DFT results

crystal  space group  system  functional  result
TaCo₂Ni  R3̄m  (0001)-oriented surface, thickness t = 12.3 Å  MACE-MPA-0 (machine-learned potential)  specific surface energy 2.71 J m-2
Zr₂Co₂Au  P4/mbm  (100)-oriented surface, thickness t = 10.3 Å  r²SCAN  mean nearest-neighbour distance 2.561 Å; height difference between the highest and lowest nuclei in the film 8.966 Å; smallest interatomic separation 2.479 Å